Computed values

crystal & symmetry & case & functional & remark & result \\
\hline
PbMgS2 (010) & Pmmn, #59 & film 8.5 angstroms in thickness & r2SCAN & - & valence band maximum below the vacuum level 4.67 eV \\
In3AlAs2Sb2 & Fmm2, #42 & - & r²SCAN+D3(BJ) & doubtful: the gap is so narrow that the bands may be inverted & directionally averaged hole effective mass (harmonic mean) 0.074 m0 \\
PdNi3 & - & (111)-oriented slab, approx. thickness 8 Å, Au instead of the outermost Ni & PBE & - & vacuum work function 5.29 eV \\
wurtzite CdTe & P63mc & (11-20) surface, 9.3 Å film & PET-OMat-S+D3(BJ) (machine-learned potential) & - & E_surf 0.32 J/m2 \\
ZrHf2Se6 & C2/m, #12 & nanosheet, 2L & r²SCAN+D3(BJ)-ATM & - & E_vac − E_CBM 5.13 eV \\
NiCoGeSi (001) & P21, #4 & film 9.0 angstroms in thickness & PBE & - & vacuum work function 4.60 eV \\
Zn2MnMgCl8 & - & nanosheet & PBEsol & - & calculated max. energy gap near EF 2.257 eV; calculated energy gap between occupied and unoccupied states 2.257 eV \\
ordered TaAs0.75P0.25 & C2, #5 & germanium-for-phosphorus substitution (Ge_P), 25% Ge doping & r2SCAN & - & calculated energy gap between occupied and unoccupied states 0.000 eV \\
ordered Ge1.5Si1.5N4 & R-3m, #166 & antimony-for-germanium substitution (Sb_Ge) (6-fold site), 1/6 substitution & PBEsol & - & a-axis length 5.668 angstrom; cell parameter along the c axis 14.25 angstrom; mean dopant-site bond length (CN = 6) 2.083 angstrom; relative change in mean atomic volume 3.999 % \\
WGeSi (100) & Cmmm, #65 & film 7.0 angstroms in thickness & vdW-DF2 & doubtful: it includes the strain energy of another functional's geometry & E_surf 1.33 J/m2 \\
cristobalite-type boron arsenate & I-4, #82 & neutral boron-on-arsenic antisite (B_As), calculated in a cell of 30 atoms & PBE0@PBE & - & calculated max. energy gap near EF 4.037 eV; calculated energy gap between occupied and unoccupied states 3.213 eV; net spin magnetization integrated over the cell 2 Bohr magnetons; maximum local spin moment 0.281 Bohr magnetons \\
CrKP2S7 & C2, #5 & neutral sulfur interstitial (S_i), calculated in a cell of 33 atoms & HSE03 & doubtful: the step to a band edge, which was taken from another method's bands, may not hold here & calculated max. energy gap near EF 2.181 eV; calculated energy gap between occupied and unoccupied states 2.181 eV \\